Task: estimate the r2SCAN+rVV10 result for one Kr atom in Si22C22O33H66 supercell representing low-k OSG (SiCOH) with one terminal methyl per Si (at rest in the deepest energy well of a single cell, centered 2.14 Å from the closest atom of the undisturbed matrix, with a closest contact of 2.91 Å between Kr and H) (remark: the glass is a bond-switching model).
Answer: Bader charge of Kr 0.01 e, largest displacement of an atom of the glass 1.98 Å and strain energy of the glass 0.05 eV